Computed values

| Formula | Space group | System | Method | Median group velocity of heat-carrying phonons along the direction of lowest thermal conductivity [km s⁻¹] | Median relaxation time of heat-carrying phonons along the lowest-κ direction [ps] |
|---|---|---|---|---|---|
| BaB5O7F3 | Cmc21 | at 300 K | r²SCAN | 2.0 | 1.4 |